Simulation summary

Compound  Space group  Case  Method  Remark  Result
a proton bound to O at the 180° domain wall on (11-20) in R3c LiNbO3  -  the Y wall, charge +1, defect at (0.625, 0.875, 0.25) of the non-polar parent's rhombohedral cell, one defect per 82 Å² of wall  r²SCAN on r²SCAN+rVV10 geometries  not checked against measurements  total barrier to moving the same area of domain wall with no defect present 0.214 eV
low-density amorphous InGaZnO4 (4.75 g/cm³)  -  O atom (neighbours Zn at 1.89 Å (which has 3 O), Ga at 1.92 Å (4 O), Ga at 2.13 Å (5 O), In at 2.22 Å (5 O); 1.81 Å from the defect) at an O vacancy (charge +2; the missing O was bonded to 1 In, 1 Ga and 2 Zn; nearest metals Zn at 2.0 Å, Ga at 2.1 Å, Zn at 2.1 Å, In at 2.9 Å and Zn at 3.1 Å)  LAK ΔSCF on r²SCAN geometries  not checked against measurements; a learned potential made the glass; without the cell's charged background, about 0.2 eV higher per unit of positive charge  ΔBE(O 1s) relative to the O mean in the defect-free film 0.83 eV
H-covered 4H-SiC(0001) with one adatom bound to each topmost Si  -  etch step (*C)2SiF2 + HF(g) + H2O(g) → (*C)SiF3 + *CH + H2O(g) (HF breaking the Si-C back bond, with H2O as the proton's relay; once the site has reacted with 1 HF), A_cell = 0.98 nm²  r²SCAN+rVV10  on the hexagonally stacked one of this polytype's two terraces; other bonds change too  change in zero-point energy from isolated reactants to isolated products 0.15 eV
orthorhombic HfRhSi  Pnma  geometry optimized at the r²SCAN level, axis convention b < a < c  LAK  -  vF (Fermi-surface average) 2.93 ×10⁵ m/s
cubic NTi  Fm-3m  freestanding 1.1-nm-thick (111)-oriented thin film, 9-layer slab, Ti-terminated on both sides  PBEsol on rescaled r²SCAN geometries  -  g(EF), electronic density of states per atom at the Fermi level 0.715 states/(eV atom)
a-InZnO (In:Zn = 1:2)  -  O atom (bonded to 4 Zn; 3.54 Å from the defect) at an O vacancy holding one H (charge -1; as H on metal; the missing O was bonded to 2 In and 2 Zn; nearest metals Zn at 1.9 Å, Zn at 2.0 Å, In at 2.2 Å, In at 2.4 Å and Zn at 3.3 Å)  r2SCAN  not checked against measurements; a learned potential made the glass; it may ionize in a larger cell; metals trap two of the electrons, and in HSE06 such forms are almost never as stable as charge +1; without the cell's charged background, about 0.2 eV higher per unit of positive charge; with the core hole its sign may differ  initial-state O 1s core-level shift (CLS) from the mean O binding energy in the defect-free film 0.17 eV; initial-state O 1s core-level shift (CLS) from the same atom's binding energy in the pristine structure -0.21 eV
polar orthorhombic HfO2  Pca21  Gd substituting for Hf  DD-RSH-CAM  this method missed its lab check; 4f levels left out  charge-state transition level (+1/−1) referenced to the VBM 1.39 eV; charge-state transition level (+1/−1) under the CBM 5.71 eV
monoclinic (P21/c) ZrO2 with Pb on 9.38% of the cation sites and compensating vacancies on 4.69% of the O sites  -  stress-free, one quasi-random Zr29Pb3O61 cell  HSE06  not checked against measurements  mean optical dielectric constant 4.68